## α-cristobalite SiO2(101) with 4.9 Q3 silanols per nm², etch step (*O)2Si(OH)2 + H2O(g) + H2O(g) → (*O)Si(OH)3 + *OH + H2O(g) (H2O breaking the Si-O back bond, with a second H2O as the proton's relay; once the site has reacted with 1 H2O), 1.63 nm² supercell
r2SCAN+rVV10 results
ZPE(TS) − ZPE(adsorbed state): -0.07 eV
zero-point vibrational energy correction to the TS energy, with separated reactants as the zero of energy: 0.19 eV
ZPE correction to ΔE_coads of both molecules before reaction: 0.26 eV
reaction ZPE change, ΔZPE_rxn (separated products minus separated reactants): 0.11 eV

## Si(110) surface covered with adsorbed hydrogen, reaction GeCl2(g) + H* → GeHCl2* (insertion in a surface bond) at a surface Si atom, 1.25 nm² supercell
r2SCAN+rVV10 results
change in activation energy on including ZPE, with the adsorbed state as the initial state: -0.04 eV
ZPE correction to the apparent activation barrier, measured from the separated reactants: -0.03 eV
zero-point energy correction to the adsorption energy before reaction: 0.01 eV
difference in zero-point energy between the product and the separated reactants (product minus reactants): 0.05 eV